Simulation summary

formula	symmetry	case	theory	remark	Arrhenius activation energy of the basal-plane mass-transport diffusion coefficient of Nb (not the tracer coefficient) at 300 °C [eV]	lg(D_⊥c/(cm²/s)) of Nb, net-transport non-tracer diffusivity, T = 100 °C	lg(D_⊥c/(cm²/s)) of Nb, net-transport non-tracer diffusivity, T = 300 °C	lg(D_⊥c/(cm²/s)) of Nb, net-transport non-tracer diffusivity, T = 400 °C
tetragonal NbAl₃	I4/mmm	stoichiometric compound, Al3Ti-type (D0_22) structure	RPBE + transition-state theory with r2SCAN vibrations	the same calculation in r2SCAN missed its lab check on diffusion in compounds; leaves out a mechanism that could be faster; a lower path may exist	4.34	-58.9	-38.4	-32.7